[HSE06] SrEuCa12 (R-3) (remark: doubtful: it includes the strain energy of another functional's geometry): alloy formation enthalpy from the R-3 parent compounds EuCa6 and SrCa6 = 0.574 meV atom⁻¹